Calculated properties

r²SCAN gives ZrTaTiSi6 in P2, no. 3 a V/N of 15.0 Å³ per atom.
GGA-PBEsol gives ordered In0.25Al0.75As0.75Sb0.25 in P3m1, no. 156 a polycrystalline transverse sound velocity of 2.677 km s⁻¹ and a Debye characteristic temperature from elastic data of 301.3 K.